First-principles data

LDA run on trigonal elemental selenium (P3221), under uniaxial strain of -4.5% in the [1-100] direction finished: theoretical electronic band gap = 0.25 eV; vs measured: unstrained Se (hexagonal, P3121): band gap = 1.74 eV (300 K, direct)